La in place of Al at the 180° domain wall on (10-10) in wurtzite AlN (the zigzag inversion boundary IDB*, charge 0, one defect per 185 Å² of wall) was studied in HSE06 on r2SCAN+rVV10 geometries (remark: not checked against measurements), where its absolute energy difference between the two domains equals 0.000 eV.

A lanthanum substitutional on hafnium next to a tungsten substitutional on hafnium in monoclinic hafnium oxide (charge -1, spin 1, about C1 symmetry, nucleus: Hf with 7 O at 1.98 to 2.35 Å, 3.46 Å from the atom with the most spin) was studied in r2SCAN on HSE06 geometries (remark: hardly checked against measurements for such a metal; the isotropic part lacks core polarization), where its isotropic hyperfine coupling constant of ¹⁷⁷Hf equals 4.42 MHz and its dipolar ¹⁷⁷Hf hyperfine coupling constant T (A∥ = a_iso + 2T) equals 0.41 MHz.

Within HISS, a nitrogen substitutional on oxygen in sapphire (alumina) (total magnetic moment 1 μB for q = +4 and 0 μB for q = +3) (remark: it has rearranged away from the named sites; the same atoms are lower as another defect; an unsure charge correction; such values missed their lab check) is found to have an emission bandwidth at 0 K for electron capture by a center of charge +4 of 0.87 eV.

aqueous-phase scission of the tin–oxygen bond in Sn(OH)-OSnOH (a molecular model for SnO) by the F⁻ ion (with 3 extra explicit water molecules and 1 M etchant, route where the new group first attaches to the metal) was studied in ωB97M-V/C-PCM//B3LYP-D4 (remark: this method missed its lab check; the change with temperature is unreliable; the metal has fewer neighbors than in many solids, so may react far more easily than its film; the metal may hold too few waters; ωB97M-V's barriers on metals are below measured ones; forms with a further bridge, which can be much lower, were left out), where its log10(k_Eyring/s⁻¹) per bond at 80 °C with 1 mol/L etchant equals 9.5.

The reaction CH3* + H* → CH4(g) (recombinative desorption) at neighbouring atoms of two dimers in one row (Ge-CH3 and Ge-H) on otherwise hydrogen-terminated Ge(001) 2x1 surface (2.56 nm² supercell) was studied in transition-state theory on rev-vdW-DF2//r2SCAN+rVV10 (remark: r2SCAN+rVV10 missed its lab check on barriers), where its log10[k(300 °C)/s⁻¹] equals -5.7, its log10[k(400 °C)/s⁻¹] equals -2.8 and its log10[k(500 °C)/s⁻¹] equals -0.8.

Within rev-vdW-DF2//r2SCAN+rVV10, SiH3(NMe2) adsorbed on bare NiO(100) (coverage 0.73 per nm², intact) (remark: not checked against measurements; no Hubbard U) is found to have an adsorption energy, negative when adsorption is favourable of -1.76 eV.

The ligand transfer F* + Al(NMe2)3 → NMe2* + AlF(NMe2)2, which hands NMe2 to a top La atom (originally bonded to 9 F) on LaF3(0001) slab (1.33 nm² supercell) was studied in ωB97M-V//r2SCAN+rVV10 (remark: not checked against measurements), where its ΔE_ads before reaction (negative if bound) equals -2.22 eV, its overall reaction energy, separated reactants to separated products equals 0.65 eV, its reaction energy to the adsorbed products, referenced to the separated reactants, excluding desorption equals -0.34 eV and its E_des of the gaseous product equals 1.00 eV.

A titanium substitutional on zirconium next to an oxygen interstitial in monoclinic zirconia (charge 0, atom: Ti with 7 O at 1.88 to 2.35 Å, part of the defect) was studied in r2SCAN ΔSCF (remark: such values missed their lab check, which had only other elements), where its Ti 2p core-level shift with respect to Ti_Zr in the 0 charge state equals 0.00 eV, its initial-state Ti 2p binding-energy shift with respect to the Ti_Zr defect with charge 0 equals 0.04 eV and its final-state screening term in ΔEB(Ti 2p) relative to Ti_Zr(q = 0) equals -0.04 eV.

Within harmonic transition-state theory on rev-vdW-DF2, the reaction Rh(CF3C(O)CC(CF3)O)* → Rh* + CF3C(O)CC(CF3)O* on Rh(100) (remark: this method missed its lab check on barriers; a bond is so stretched that an adsorbate may be little more than its pieces; a ligand is bound by another atom than usual) is found to have a log10 of the forward rate constant in s⁻¹ at 200 °C of 5.1, a log10 of the forward rate constant in s⁻¹ at 300 °C of 6.4 and a log10 of the forward rate constant in s⁻¹ at 400 °C of 7.4.

Within TASK, C on Si's site with added H near the interface of pseudomorphic Si0.75Ge0.25 on Si(001) (distance from interface 1 into the Si0.75Ge0.25: 3.4 Å) (remark: one site in one model; one charge is only metastable; the same calculation in HSE06 missed its lab check) is found to have an E(+1/0) − EV, with EV of Si0.75Ge0.25 of -0.23 eV.

Within DFT-r2SCAN, a Ga atom (bonded to 5 O; 3.73 Å from the defect) at interstitial H (charge -1; as a hydroxyl; nearest metals Ga at 2.3 Å, In at 2.5 Å, In at 2.5 Å, In at 2.8 Å and Ga at 3.1 Å) in amorphous indium gallium oxide with an atomic In:Ga ratio of 1:2 (remark: not checked against measurements; a learned potential made the glass; metals trap two of the electrons, and in HSE06 such forms are almost never as stable as charge +1; includes a lasting rearrangement of the glass; without the cell's charged background, about 0.2 eV higher per unit of positive charge; with the core hole its sign may differ) is found to have an initial-state Ga 1s core-level binding energy shift relative to the Ga average in the defect-free film of -0.13 eV and an initial-state gallium 1s core-electron binding energy minus that of the same atom without the defect of 0.07 eV.

the reaction Al(CH3)Cl2* → AlCl2* + CH3* on Al/Cu-terminated θ-CuAl2(101) was studied in RPBE//rev-vdW-DF2 (remark: this method puts whole depositions too far uphill), where its reaction energy with each species adsorbed separately equals 0.14 eV.